Simulation summary

When a lone Si atom on freestanding monolayer h-BN hosting a 21.8° tilt boundary of 5–7 rings with homonuclear B–B bonds (the relaxed defect's two sides differ, and one is called the upper, at the transition state for passing through) is calculated with r²SCAN+rVV10 (remark: bonds of the sheet break open), the height above the sheet's mid-plane is -0.08 Å, the Bader charge of Si is 1.95 e, the magnetic moment in the PAW sphere of Si is 0.00 μB, the shortest distance from the guest Si to the sheet's N is 1.71 Å, the shortest distance from the guest Si to the sheet's B is 1.89 Å and the largest displacement of an atom of the sheet is 1.53 Å. We ran r²SCAN+rVV10 on one Sr atom on a free-standing trigonal-prismatic (1H) MoSe2 monolayer missing one Se atom from its upper face (where it lands from above) (remark: this method missed its lab check) and found that its height above the sheet's mid-plane is 2.72 Å. When one Re atom on free-standing monolayer 1T-PtSe2 with one Pt vacancy (at the transition state for passing through) is calculated with r²SCAN+rVV10 (remark: the top is a crossing of two electronic states), the height above the sheet's mid-plane is 2.27 Å, the Bader charge of Re is 0.66 e, the Hirshfeld moment of Re is 1.10 μB, the net spin moment is 1 μB, the shortest Re-Se distance is 2.28 Å and the shortest Re-Pt distance is 2.70 Å.